Computed values

Sc₃Zr₃TaN₈ [R-3m, rhombohedral] by r²SCAN → real part of the relative permittivity at 633 nm 2.4, Im(ε) at 633 nm 0.90
LuSi [Cmcm, orthorhombic] by r²SCAN → real part of the relative permittivity at 633 nm 8.8, Im(ε) at 633 nm 12